Formula & System & Method & Work function Φ [eV] \\
\hline
RuPd4AlI2 & two-dimensional (2D) nanosheet, isotropic in-plane strain of +1% & DFT (PBE) & 4.80 \\
SnMoSe4 & two-dimensional (2D) nanosheet, fixed SnMoS4 cell & DFT (PBEsol) & 5.14 \\